compound; system; functional; remark; result
an O vacancy near the interface of amorphous ZrO2 on amorphous SiO2; 1.2 Å into the amorphous ZrO2 from interface 1; TASK; "one site in one model; the glass itself may hold the carrier; the defect moves or rebonds away from this site; a lower structure may be missing; the same calculation in HSE06 missed its lab check"; transition level above valence band of amorphous ZrO2 (+2/0) 4.07 eV
interstitial-type H defect near the boundary of non-crystalline ZrO2 on non-crystalline Al2O3; distance to interface 2 = 4.2 Å, in a-ZrO2, CN(O) = 1 at q = +1, CN(Zr) = 2 at q = -2; DFT (r2SCAN); "one site in one model; a metastable level in HSE06; the H stays a proton, with its electrons on the stack's own atoms; the same calculation in HSE06 missed its lab check"; transition level above valence band of amorphous ZrO2 (0/-1) 1.82 eV